Calculated properties

| Crystal | Case | Theory | Computed Eg (direct) [eV] |
|---|---|---|---|
| ZnO | (10-10) surface slab, ≈11 Å thick, Zn → Cd substitution at the outermost Zn sites | WC | 0.631 |